DFT (LDA) run on Ag3SF2 in C2/m finished: calculated band-gap energy = 0.00 eV